Simulation summary

r2SCAN meta-GGA gives the Ta-Mo compound TaMo₃ [P4/nmm, tetragonal] a reflectivity at 450 nm of 57 %, a reflectivity at 550 nm of 58 %, a reflectivity at 633 nm of 60 % and a reflectivity at 650 nm of 61 %.
r2SCAN meta-GGA predicts that Ta₃CSb [Cmcm, orthorhombic] has a reflectivity at 450 nm of 49 %, a reflectivity at 550 nm of 50 %, a reflectivity at 633 nm of 51 % and a reflectivity at 650 nm of 51 %.